Simulation summary

RPBE on r2SCAN geometries run on RhAl (rhodium aluminide) (Pm3̄m), Ge impurity, chemical-potential range limited by precipitation of the pure elements or by vacancies forming spontaneously, without other compounds as competing phases (remark: the same calculation in r2SCAN missed its lab check; this route is in doubt) finished: activation energy for Rh-vacancy-mediated diffusion at equilibrium under Rh-rich conditions, referenced to the most stable site = 7.95 eV, Q (V_Al mechanism, equilibrium, Rh-rich, from the most stable site) = 1.68 eV, Q (V_Rh mechanism, equilibrium, Al-rich, from the most stable site) = 3.19 eV, activation energy for Al-vacancy-mediated diffusion at equilibrium under Al-rich conditions, referenced to the most stable site = 3.26 eV
LAK on r2SCAN geometries run on a-Ga-Zn-O (cation ratio Ga:Zn = 2:1), Zn atom (bonded to 5 O at 1.95 to 2.14 Å), defect-free, melt-quenched sample 6 (remark: such values missed their lab check; a learned potential made the glass) finished: ⁶⁷Zn quadrupolar coupling constant C_Q = 22.6 MHz
ωB97X-D3(BJ) run on the gas-phase abstraction Ga(CH3)3 + Br → Ga(CH2)(CH3)2 + HBr finished: activation entropy at 298 K and 1 bar relative to the separated reactants on the doublet surface = -99.5 J/(mol K), ΔE_ZPE (doublet TS minus separated reactants) = -14.5 kJ/mol
RPBE//rev-vdW-DF2 run on reaction Si₂H₆* + Cl* → SiH₃SiH₂* + HCl* on Si-terminated tetragonal MoSi₂(112) precovered with 4.8 Cl per nm², 1.24 nm² of surface per periodic cell (remark: not checked against measurements; the surface itself rearranges; the layer rearranges into a higher form than its reference, and a lower one may exist) finished: reaction energy E_rxn, non-interacting separate adsorbates = 0.69 eV